DFT results

According to r²SCAN ΔSCF on HSE06 geometries, an O atom (bonded to 2 Si at 1.62 Å with an angle of 149°; 1.6 Å from the defect's centre; 1.8 Å into the amorphous SiO2 from the interface) at a Si dangling bond (backed by two O and one Si) (charge 0; spin moment 1 μB; 1.4 Å into the amorphous SiO2 from the interface) in a stack of SiO2-covered Si(110) (remark: atoms' shifts narrowly missed their lab check; one small model of the interface; the mean of any spin-split line) has an O 1s binding energy shift relative to the average inside the defect-free amorphous SiO2 of -0.80 eV.